DFT results

reaction Rh(acac)(cod)* → Rh(acac)* + cod* on Rh(111) precovered with 15.9 Zn per nm², 1.57 nm² cell, acac: acetylacetonate, cod: 1,5-cyclooctadiene by harmonic transition-state theory on optB88-vdW//rev-vdW-DF2 (remark: the same calculation in rev-vdW-DF2 missed its lab check on clean surfaces' barriers; only an estimate, as no saddle converged; may be too fast, as any rise to the separated fragments isn't counted) -> log10 of the forward rate constant in s⁻¹ at 200 °C 0.2, log10 of the forward rate constant in s⁻¹ at 300 °C 2.7, log10 of the forward rate constant in s⁻¹ at 400 °C 4.5, log10 of the reaction probability per gas-surface collision at 300 °C -6.2